Within PBEsol, Pb2ZrRuO6 in Fm-3m, No. 225 is found to have a N(E) within ~0.2 eV of E_F of 0.300 states/eV per atom, a DOS spin polarization near E_F of -72.45 % and a largest single-site spin moment (m_max) of 1.362 Bohr magnetons. Within PBE+D3(BJ), PbTiCSn in Pmm2, No. 25 (remark: without LO-TO splitting) is found to have a highest optical phonon frequency at Γ of 580 cm^-1.